| formula | symmetry | method | result |
|---|---|---|---|
| trigonal ZrPt₂O₆ | P3̄1m, No. 162 | PET-OMat-S (machine-learned potential) | polycrystalline shear modulus in the Voigt-Reuss-Hill approximation 84.59 GPa; Young's modulus (Voigt–Reuss–Hill average) 222.0 GPa; single-crystal elastic constant C11 345.9 GPa; single-crystal elastic constant C12 169.5 GPa; single-crystal elastic constant C13 160.6 GPa; single-crystal elastic constant C33 195.6 GPa |
| cubic YSc₃P₄ | Pm3̄m, No. 221 | r²SCAN | polycrystalline shear modulus in the Voigt-Reuss-Hill approximation 67.94 GPa; Young's modulus (Voigt–Reuss–Hill average) 165.5 GPa; highest Gamma-point phonon wavenumber of the calculated cell 348.3 cm^-1; excess enthalpy over a mechanical mixture of Fm3̄m ScP and Fm3̄m YP 41.73 meV/atom; Poisson's ratio νH in the Hill approximation 0.218; longitudinal wave speed cL in a polycrystal 7.217 km s⁻¹ |
| InAl5As3P3 | P3m1 | SevenNet-l3i5 (machine-learned potential) | polycrystalline shear modulus in the Voigt-Reuss-Hill approximation 31.77 GPa; Young's modulus (Voigt–Reuss–Hill average) 82.40 GPa; single-crystal elastic constant C11 118.5 GPa; single-crystal elastic constant C12 46.66 GPa; single-crystal elastic constant C13 38.09 GPa; single-crystal elastic constant C33 126.0 GPa |
| tetragonal SrTa₂Si₂C | P4/mmm, No. 123 | MACE-MPA-0 (machine-learned potential) | polycrystalline shear modulus in the Voigt-Reuss-Hill approximation 66.01 GPa; Young's modulus (Voigt–Reuss–Hill average) 168.9 GPa; single-crystal elastic constant C11 276.0 GPa; single-crystal elastic constant C12 88.47 GPa; single-crystal elastic constant C13 72.29 GPa; single-crystal elastic constant C33 166.5 GPa |